Computed values

According to optB88-vdW, 2H-WSSe has a cell volume per atom of 20 Å³/atom.
According to r²SCAN, GaB2N2P (P3m1) has a lowest zone-centre optic mode frequency (negative when imaginary) of 176.5 cm-1.